DFT results

Compound & Theory & Hf–F distance in the transition state, breaking bond [Å] & abs(ν$_{imag}$) at the TS, rigid slab [cm-1] & Q$_{ads}$^TS (Bader, net) [e] & Zero-point energy correction to the forward activation energy [eV] \\
\hline
Hf(NH$_3$)F$_4$* → Hf(NH$_3$)F$_3$* + F* on Hf/N-terminated HfN(100) & rev-vdW-DF2 & 3.30 & 47 & -1.08 & -0.02 \\